DFT results

SCAN run on Sc2HfPt9 (P4/mmm, #123), neutral hafnium antisite on the scandium site, 24-atom cell, from the pure elements (remark: doubtful: it includes the strain energy of another functional's geometry) finished: energy of formation = -0.30 eV
DFT (PBEsol) run on Ge6SSeTe4 (P1), neutral Te vacancy (site 1 of 4), 24-atom cell, from the pure elements finished: energy of formation = 2.08 eV
r2SCAN meta-GGA run on Y5ScPt6 (C2/m), neutral Y vacancy (next to 8 Pt, 2 Sc and 4 Y), 24-atom cell, from the pure elements finished: energy of formation = 2.06 eV
rMS-RPBEl run on ordered PbS0.5Se0.5 (P4/nmm, #129), neutral selenium antisite on the lead site (next to 5 S and 1 Se), 32-atom cell, from the pure elements (remark: doubtful: it includes the strain energy of another functional's geometry) finished: energy of formation = 2.84 eV
r2SCAN+SOC run on HfAgZn14 (Amm2, #38), neutral silver antisite on the zinc site (next to 12 Zn), 32-atom cell, from the pure elements finished: energy of formation = -0.10 eV
DFT (PBEsol) run on Y2PdCu3Ga4 (P-4m2), neutral Ga vacancy (site 3 of 3), 30-atom cell, from the pure elements finished: energy of formation = 1.74 eV
DFT-LDA run on NbW3S5Se3 (P3m1, #156), neutral sulfur-site vacancy (site 2 of 5), 36-atom cell, from the pure elements (remark: doubtful: it includes the strain energy of another functional's geometry) finished: energy of formation = 3.94 eV
WC run on ordered BiOCl0.5Br0.5, neutral bromine antisite on the chlorine site in a sheet, under -2% of biaxial strain in its plane, 24-atom cell, from the pure elements (remark: doubtful: it includes the strain energy of another functional's geometry) finished: energy of formation = 0.24 eV